{"formula": "Co3Ga", "sg": "P4/mmm", "case": "(110) surface", "xc": "r2SCAN", "work function [eV]": 4.7}
{"formula": "Pb2MgIrO6 (lead magnesium iridium oxide)", "sg": "C2/m", "case": "(100) surface plane", "xc": "r2SCAN", "work function [eV]": 4.9}
{"formula": "Mn-Pd-Ga compound MnPdGa4", "sg": "I4/mmm", "case": "(110) surface plane", "xc": "r2SCAN", "work function [eV]": 4.2}
{"formula": "CrPt", "sg": "C2/m", "case": "(11-1) surface", "xc": "r2SCAN", "work function [eV]": 4.7}
{"formula": "Cd2SnAs2 (cadmium tin arsenide)", "sg": "P-3m1", "case": "(0001) surface plane", "xc": "r2SCAN+rVV10", "work function [eV]": 3.9}
{"formula": "MnFe2P3 (manganese iron phosphide)", "sg": "Pnma", "case": "(010) surface plane", "xc": "r2SCAN", "work function [eV]": 4.9}
{"formula": "FeIr5", "sg": "Cmmm", "case": "(131) surface", "xc": "r2SCAN", "work function [eV]": 5.3}
{"formula": "Zr-Ru compound Zr4Ru", "sg": "I4/m", "case": "(130) surface plane", "xc": "r2SCAN", "work function [eV]": 3.6}
{"formula": "PdPt9", "sg": "P4/m", "case": "(121) surface", "xc": "r2SCAN", "work function [eV]": 5.7}
{"formula": "CmNi", "sg": "Cmcm", "case": "(010) surface plane", "xc": "r2SCAN", "work function [eV]": 2.6}
{"formula": "Ta2BC", "sg": "Cmcm", "case": "(111) surface", "xc": "r2SCAN", "work function [eV]": 4.0}
{"formula": "VMn2C", "sg": "Pnma", "case": "(101) surface", "xc": "r2SCAN", "work function [eV]": 3.9}
{"formula": "epsilon-FeSi-type NiSi", "case": "(201) surface plane, without spin polarization", "xc": "r2SCAN", "work function [eV]": 4.8, "experimental value": "NiSi (Pnma): work function = 4.82 eV"}
{"formula": "W2Al4Si (tungsten aluminum silicide)", "sg": "P2/m", "case": "(11-1) surface plane", "xc": "r2SCAN", "work function [eV]": 4.2}
{"formula": "Ni-Pd-Au compound Ni2Pd2Au", "sg": "P-3m1", "case": "(10-10) surface plane", "xc": "r2SCAN", "work function [eV]": 4.9}
{"formula": "Dy-Pt-Au compound DyPtAu", "sg": "Pnma", "case": "(001) surface plane", "xc": "r2SCAN", "work function [eV]": 4.5}
{"formula": "ScNi", "sg": "Pm-3m", "case": "(111) surface, no spin", "xc": "r2SCAN", "work function [eV]": 3.3}
{"formula": "Fe-Co-Rh compound Fe7CoRh6", "sg": "R-3", "case": "(11-20) surface plane", "xc": "r2SCAN", "work function [eV]": 4.4}
{"formula": "CsCl-type RuSi", "case": "(211) surface plane", "xc": "r2SCAN", "work function [eV]": 4.8}
{"formula": "Li-Fe-Ga compound LiFe2Ga4", "sg": "I4/mmm", "case": "(110) surface plane", "xc": "r2SCAN", "work function [eV]": 3.4}
{"formula": "NiS (nickel sulfide)", "sg": "Fm-3m", "case": "(331) surface plane", "xc": "r2SCAN", "work function [eV]": 5.5}
{"formula": "CoBi3", "sg": "P21/c", "case": "(031) surface", "xc": "r2SCAN+rVV10", "work function [eV]": 4.0}
{"formula": "Mo2NiB2 (molybdenum nickel boride)", "sg": "P4/mbm", "case": "(111) surface plane, without spin polarization", "xc": "r2SCAN", "work function [eV]": 4.6}
{"formula": "KRu4O8 (potassium ruthenium oxide)", "sg": "I4/m", "case": "(110) surface plane", "xc": "r2SCAN", "work function [eV]": 3.6}